Mg₂STe (#156)
functional: HSE06
lowest optical-branch frequency at the BZ center (negative for an imaginary mode): 32.33 cm-1

RhRbCs₂Cl₆ (#225), sheared by +4.5% between the [110] and [001] axes
functional: PBEsol
lowest optical-branch frequency at the BZ center (negative for an imaginary mode): -27.35 cm-1
mean high-frequency relative permittivity: 3.173
directionally averaged long-wavelength refractive index: 1.781

BiSbSe2Te (P21/m)
functional: BEEF-vdW
lowest optical-branch frequency at the BZ center (negative for an imaginary mode): 35.00 cm-1

CuK₄CsO₂S (#123)
functional: r2SCAN
lowest optical-branch frequency at the BZ center (negative for an imaginary mode): 46.40 cm-1

Zr₂Ta (#191)
functional: LDA
lowest optical-branch frequency at the BZ center (negative for an imaginary mode): 39.79 cm-1

CuNiRhHf (#47), (001) biaxial strain, ε = +1.6%
functional: PET-OMat-S (machine-learned potential)
lowest optical-branch frequency at the BZ center (negative for an imaginary mode): 130.4 cm-1

Mg₂SeTe (#122), at p = 6 GPa
functional: r2SCAN
lowest optical-branch frequency at the BZ center (negative for an imaginary mode): 50.27 cm-1
average lattice thermal conductivity at 300 K: 4.578 W m⁻¹ K⁻¹
κ_lat ⊥ c at 300 K: 4.666 W m⁻¹ K⁻¹
κph ∥ c at 300 K: 4.401 W m⁻¹ K⁻¹
κl,avg (300 K, no isotope scattering): 4.697 W m⁻¹ K⁻¹

beta-Si₃N₄, sheared by +3.38% between the [0001] and [11-20] axes
functional: LDA
lowest optical-branch frequency at the BZ center (negative for an imaginary mode): 179.1 cm-1

Ru₃WC₄ (#160)
functional: r2SCAN
lowest optical-branch frequency at the BZ center (negative for an imaginary mode): 116.3 cm-1

MgCd2S3 (P-3m1)
functional: LDA+U
lowest optical-branch frequency at the BZ center (negative for an imaginary mode): 81.93 cm-1
mean high-frequency relative permittivity: 8.072
directionally averaged long-wavelength refractive index: 2.841
optical anisotropy Δn (ne − no): -0.031

AgKC₂ (#123), (110) biaxial strain, ε = -1.5%
functional: LDA
lowest optical-branch frequency at the BZ center (negative for an imaginary mode): 62.24 cm-1

CdBe₄Te₅ (#119)
functional: PBEsol
lowest optical-branch frequency at the BZ center (negative for an imaginary mode): 39.67 cm-1
mean high-frequency relative permittivity: 7.881
directionally averaged long-wavelength refractive index: 2.807